{"formula": "Si dangling bond (backed by three C) with added O near the interface of nitrided SiO2 on the polar faces of 4H-SiC", "case": "interface 1, nitrided SiO2 against the Si face ((0001)) of 4H-SiC, 0.7 Å into the 4H-SiC", "xc": "TASK", "remark": "one site in one model; one charge is only metastable; a lower structure may be missing; the passivant also bonds to other atoms; the same calculation in HSE06 missed its lab check", "Fermi level above the 4H-SiC VBM at which charge states 0 and -1 have equal formation energy [eV]": -0.89}
{"formula": "vanadium silicide (VSi2)", "sg": "P6_222, hexagonal", "case": "isolated [0001] nanowire with a diameter of 0.95 nm, made, 36 atoms per unit cell, composition V12Si24", "xc": "PBEsol on rescaled r2SCAN geometries", "largest local magnetic moment on any atom [μB]": 1.84, "min. on-site moment μ_min (negative if antiparallel to μ_max) [μB]": -1.13, "sum of local magnetic moments per 36-atom cell [μB]": 1.85}
{"formula": "gallium nitride (GaN)", "case": "cadmium dopant on a gallium site complexed with a manganese dopant on a gallium site, charge -1, spin 2, about Cs symmetry, nucleus: N with 1 Mn at 1.87 Å, 2 Ga at 1.90 Å and 1 Cd at 2.22 Å, 1.87 Å from the atom with the most spin", "xc": "HSE06 hybrid DFT", "¹⁴N HFC principal value A_ii (lowest in magnitude) [MHz]": -0.26, "¹⁴N principal hyperfine coupling constant (middle by magnitude) [MHz]": 0.94, "A(¹⁴N) principal value (largest in magnitude) [MHz]": -5.54, "core spin-polarisation contribution to the ¹⁴N Fermi contact term [MHz]": 1.07}
{"formula": "the gas-phase protolysis In(CH3O)2(CH3) + CH3OH → In(CH3O)3 + CH4", "xc": "ωB97M-V//ωB97X-D3(BJ)", "transmission coefficient κ (Eckart tunneling, highest TS, 100 °C)": 5.3, "transmission coefficient κ (Eckart tunneling, highest TS, 200 °C)": 2.6, "transmission coefficient κ (Eckart tunneling, highest TS, 300 °C)": 1.9, "transmission coefficient κ (Eckart tunneling, highest TS, 400 °C)": 1.6}
{"formula": "polar orthorhombic HfO2", "sg": "Pca2_1, orthorhombic", "case": "tungsten dopant on a hafnium site, q = 0, S = 1, approximate C1 symmetry", "xc": "PBEsol on HSE06 geometries", "remark": "the electron may be partly the host's own", "total net spin on hafnium atoms [electrons]": 0.12, "total net spin on oxygen atoms [electrons]": 0.48, "total net spin on tungsten atoms [electrons]": 1.41}
{"formula": "amorphous InGaO_x (In/Ga = 1/2)", "case": "In atom (bonded to 6 O; 3.50 Å from the defect) at an O vacancy holding one H (charge -1; as H on metal; the missing O was bonded to 3 Ga; nearest metals Ga at 2.0 Å, Ga at 2.0 Å, Ga at 2.6 Å, In at 3.2 Å and Ga at 3.3 Å)", "xc": "r2SCAN meta-GGA", "remark": "such values missed their lab check, which had only other elements; a learned potential made the glass; metals trap two of the electrons, and in HSE06 such forms are almost never as stable as charge +1; the sign means little, as η is near 1", "¹¹⁵In quadrupolar coupling constant C_Q [MHz]": -276, "quadrupolar asymmetry parameter η_Q": 1}
{"formula": "Si", "case": "substitutional sulfur impurity complexed with oxygen in an interstitial position, minimum-energy configuration at every charge state", "xc": "HSE06 hybrid DFT", "lowest eigenvalue of the elastic dipole tensor in charge state +2, with the Fermi level at the VBM (positive for lattice expansion) [eV]": 1.7, "intermediate principal component of the defect elastic dipole in charge state +2, Fermi energy at the valence-band maximum, positive for a defect that expands the host [eV]": 2.7, "highest principal component of the elastic dipole tensor, P_max (charge state +2, Fermi level at the valence band maximum, positive for expansion of the host) [eV]": 15.7}
{"formula": "SiF3 adsorbed on the Rh (100) facet", "xc": "RPBE//rev-vdW-DF2", "remark": "the same calculation in rev-vdW-DF2 missed its lab check", "E_f [HF(g)/SiH4(g)/H2(g) reference] [eV]": -4.09}
{"formula": "Ru(0001)-p(2×2)-O (θ = 1/4, hcp sites)", "case": "I atom (bonded to H, and to Ru of the surface) of intact adsorbed HI, coverage = 0.99/nm2", "xc": "r2SCAN+rVV10", "remark": "at best metastable, as a reacted form is lower", "bond length d(I-H) [angstrom]": 1.64, "iodine–ruthenium bond distance to the surface [angstrom]": 2.72, "vertical offset Δz from the highest non-H atom of the pre-adsorption surface [angstrom]": 1.5}
{"formula": "2H-MoSe2:Br (P63/mmc, [Br] = 6.7×10²⁰ cm⁻³, 2.08% of Se sites)", "case": "bulk layered solid, periodic dopant array in the neutral charge state, lattice constrained to that of the undoped solid (r2SCAN+rVV10)", "xc": "r2SCAN on r2SCAN+rVV10 geometries", "remark": "the same calculation in HSE06 missed its lab check", "change in the electron optical mass on including SOC (rigid bands of the undoped host filled with as many electrons) [%]": 0.0}
{"formula": "Ta on Hf's site near the interface of amorphous HfO2 on amorphous SiO2", "case": "0.1 Å into the amorphous HfO2 from interface 2, at a site bonded to 7 O, Fermi level at the VBM of amorphous HfO2, against bcc Ta and hcp Hf", "xc": "HSE06 hybrid DFT", "remark": "one site in one model; includes a wider rearrangement of the stack; not converged with the cell's size; a hybrid's energy for a metal is a doubtful reference; not checked against measurements", "defect formation energy E_f for q = -2 [eV]": 12.06, "defect formation energy E_f for q = -3 [eV]": 16.69, "defect formation energy E_f for q = -4 [eV]": 22.19}
{"formula": "bare MgO(100)", "case": "C atom (bonded to 3 H and C; one of 6 alike) of intact adsorbed W(NtBu)2(NMe2)2, coverage 0.57 per nm²", "xc": "HSE06 ΔSCF on r2SCAN+rVV10 geometries", "remark": "its lab check passed, but had no case like this", "C 1s core ionization energy (relative to the vacuum level of the surface with no adsorbate, calibrated using one experimental peak) [eV]": 289.24}
{"formula": "amorphous InZnO_x (In/Zn = 1/3)", "case": "O atom (bonded to 4 In at 2.11 to 2.24 Å), quenched structure 6, no defects", "xc": "LAK on r2SCAN geometries", "remark": "such values missed their lab check; a learned potential made the glass", "C_Q(¹⁷O) [MHz]": 2.07}
{"formula": "an O vacancy holding one H in amorphous SnO2", "case": "charge -1, with H bonded to Sn at 1.72 Å, Sn at 2.10 Å, and 2.42 Å from the nearest O", "xc": "r2SCAN meta-GGA", "remark": "a learned potential made the glass; this method's wavenumbers just missed their lab check", "highest harmonic vibrational frequency of H [cm-1]": 1894, "Bader atomic charge of H [e]": -0.44}
{"formula": "a-InGaZnO4 (cooling rate 3 K/ps)", "case": "O atom (neighbours Ga at 1.81 Å (which has 4 O), Zn at 1.94 Å (5 O), Zn at 1.99 Å (3 O); 2.85 Å from the defect) at an O vacancy (charge 0; the missing O was bonded to 1 In, 1 Ga and 1 Zn; nearest metals In at 1.7 Å, Zn at 2.0 Å, Ga at 2.1 Å, Zn at 2.8 Å and Ga at 3.1 Å)", "xc": "r2SCAN with a full core hole", "remark": "such values missed their lab check; a learned potential made the glass; it may ionize in a larger cell", "O K-edge XAS onset shift vs. the same atom in the defect-free structure [eV]": -0.31, "shift in the center of gravity of the O K-edge absorption relative to the same atom without the defect [eV]": 0.22}
{"formula": "amorphous Al2O3 on amorphous SiO2", "case": "O vacancy (charge +2; 0.5 Å into the amorphous Al2O3 from the interface; nearest its centre are O at 1.6 Å, Al at 1.8 Å and O at 2.1 Å) in a stack", "xc": "PBEsol on HSE06 geometries", "remark": "atoms' shifts narrowly missed their lab check; one small model of the interface; includes a wider rearrangement of the stack", "change in initial-state O 1s binding energy caused by the defect at one atom 2.8 Å from its centre [eV]": 0.02, "change in initial-state O 1s binding energy caused by the defect at one atom 3.0 Å from its centre [eV]": 1.30, "change in initial-state O 1s binding energy caused by the defect at one atom 3.1 Å from its centre [eV]": 0.43, "change in initial-state O 1s binding energy caused by the defect at one atom 3.2 Å from its centre [eV]": 0.69, "change in initial-state Al 2p binding energy caused by the defect at one atom 3.2 Å from its centre [eV]": 0.88, "change in initial-state Si 2p binding energy caused by the defect at one atom 3.4 Å from its centre [eV]": 0.19}
{"formula": "isolated Co adatom at the A-type step (square microfacet) of Ir(111)", "xc": "r2SCAN+rVV10", "remark": "this method missed its lab check on barriers", "hop barrier on the terrace at the top of the step [eV]": 0.186, "E_a for hopping along the step foot [eV]": 0.808, "interlayer hopping barrier E_a, upper step edge → lower terrace [eV]": 0.309, "Schwoebel barrier for hopping over the step edge (descent saddle less terrace saddle) [eV]": 0.100, "descent saddle-point energy for the exchange mechanism, relative to the upper-edge adsorption site [eV]": 0.856, "step-edge (Ehrlich–Schwoebel) barrier for interlayer exchange, descent saddle minus terrace saddle [eV]": 0.647}
{"formula": "non-crystalline In–Ga–Zn oxide with [In]:[Ga]:[Zn] = 2:1:3", "case": "In atom (bonded to 5 O at 2.06 to 2.28 Å), quenched structure 4, no defects", "xc": "r2SCAN with semicore states", "remark": "such values missed their lab check, which had only other elements; a learned potential made the glass", "¹¹⁵In quadrupolar coupling constant C_Q [MHz]": -146}
{"formula": "non-crystalline In–Ga–Zn oxide with [In]:[Ga]:[Zn] = 10:1:1", "case": "O atom (bonded to 3 In; to 4 In without the defect; 3.59 Å from the defect) at an O vacancy with one H 2.5 Å away (charge -1; as H on metal; the missing O was bonded to 3 In and 1 Ga; the metals nearest to the vacant site are Ga at 1.6 Å, In at 2.1 Å, In at 2.2 Å, In at 2.4 Å and In at 3.6 Å)", "xc": "r2SCAN meta-GGA", "remark": "such values missed their lab check; a learned potential made the glass; the structure isn't a minimum in HSE06; metals trap two of the electrons, and in HSE06 such forms are almost never as stable as charge +1; the sign means little, as η is near 1", "C_Q(¹⁷O) [MHz]": -1.04, "quadrupolar asymmetry parameter η_Q": 0.96}
{"formula": "glassy SiO2 of low density", "case": "reaction Si-O + H2 → Si-H + H-O of one molecule with one Si-O bond, attack on Si bonded to 4 O, cleaving one typical 1.61 Å bond to O that bridges 2 Si at 125°", "xc": "PBE0-D3(BJ) on r2SCAN+rVV10 geometries", "remark": "not checked against measurements; the glass is a bond-switching model", "reactant complex energy with respect to the isolated molecule and the empty glass [eV]": -0.06}
{"formula": "H at an O vacancy site in amorphous In Hf oxide with In and Hf in the atomic ratio 5:1", "case": "Fermi level at the conduction-band minimum, relative to ½O2 and ½H2", "xc": "r2SCAN meta-GGA", "remark": "a learned potential made the glass; not checked against measurements; some of its traps are shallow in r2SCAN, and may ionise in a larger cell", "standard deviation of the defect formation energy across sites (q = -1) [eV]": 0.75}
{"formula": "β-Si3N4(0001) slab with 6.0 NH2 and 6.0 NH surface sites per nm²", "case": "reaction N-H* + AlH3(NMe3) → N-AlH2(NMe3)* + H2 (first ligand exchange), 1.50 nm² surface cell", "xc": "HSE06-D3(BJ)//r2SCAN+rVV10", "slab LUMO energy relative to vacuum after the reaction step (any gaseous product removed) [eV]": -0.65}
{"formula": "bixbyite In2O3", "sg": "Ia-3", "case": "Zn on In's site next to a vacancy of In, on the In site with 6 O neighbours at a mean 2.18 Å and the In site with 6 O neighbours at a mean 2.19 Å, net spin 0 μB at charge -2 and 1 μB at charge -3, in a metastable form at charge -2", "xc": "HISS", "remark": "one charge is never the lowest (negative U); a lower electronic state was found; the pair isn't bound at some charges; from an extrapolated curve; such values missed their lab check", "lattice relaxation energy in charge state -3, starting from the relaxed structure of charge state -2 [eV]": 4.78}
{"formula": "MoF5* → MoF4* + F* on Mo(110) already carrying 7.1 × 10¹⁴ CH3/cm²", "case": "1.12 nm² surface supercell", "xc": "harmonic transition-state theory on optB88-vdW//rev-vdW-DF2", "remark": "the same calculation in rev-vdW-DF2 missed its lab check on clean surfaces' barriers; the barrier may be too high, as the path starts above the reactants' lowest state; may be too fast, as any rise to the separated fragments isn't counted", "log10(s_r) at 300 °C, with s_r the reactive sticking coefficient without blocking by the layer": 0.0}